## clean Si₀.₅Ge₀.₅(100) p(2x2) slab with tilted dimers, recoil ejection of Ge from the surface, Ge given momentum along the outward surface normal, 3 Ge-Ge and 1 Ge-Si bonds to the rest of the surface, Δz = 1.50 Å below the highest atom, 1.22 nm² cell, 0 K
r2SCAN molecular dynamics results
remark: not checked against measurements
outward kinetic energy left to the Ge once it has escaped (estimated after a recoil of 9.73 eV): 0.59 eV